{"formula": "monoclinic HfO2", "case": "copper–aluminum complex (Cu(i)–Al(Hf)), charge +1, spin 1/2, about C1 symmetry, nucleus: Hf with 7 O at 2.07 to 2.22 Å and 1 Cu at 2.69 Å, 2.69 Å from the atom with the most spin", "xc": "hybrid DFT (HSE06)", "remark": "hardly checked against measurements for such a metal; the isotropic part lacks core polarization", "isotropic component of the ¹⁷⁷Hf hyperfine tensor [MHz]": -4.02, "¹⁷⁷Hf dipolar HFC A_dip (A∥ = A_iso + 2A_dip) [MHz]": -0.20}
{"formula": "A-type La2O3", "case": "hafnium–hafnium complex (Hf(La)–Hf(La)), charge +1, spin 1/2, about C1 symmetry, nucleus: Hf with 5 O at 2.02 to 2.12 Å, part of the defect and with the most spin", "xc": "PBEsol on HSE06 geometries", "remark": "this charge is never the stable one; the isotropic part lacks core polarization", "isotropic component of the ¹⁷⁷Hf hyperfine tensor [MHz]": 12.6, "¹⁷⁷Hf dipolar HFC A_dip (A∥ = A_iso + 2A_dip) [MHz]": 5.04}